According to transition-state theory on rev-vdW-DF2//r2SCAN+rVV10 (no better than guessing on published processes), the initial uptake of tetrakis(dimethylamido)molybdenum after the inhibitor aniline (100 Pa; a layer with a one-molecule gap in each cell wherever it stays) on bare TiN(100) versus amorphous Al2O3 with 7.2 OH per nm² (precursor at 10 Pa) (remark: this method missed its lab check on sticking probabilities; first steps on ideal surfaces, not a film's selectivity; one patch of a glass that a learned potential made; the slab has a lower form; this approach missed its lab check on selectivity; uptake on TiN(100) is rough) has a log₁₀(r(TiN(100))/r(Al2O3)), T = 150 °C of -24.4, a log₁₀(r(TiN(100))/r(Al2O3)), T = 250 °C of -21.1 and a log₁₀(r(TiN(100))/r(Al2O3)), T = 350 °C of -18.1.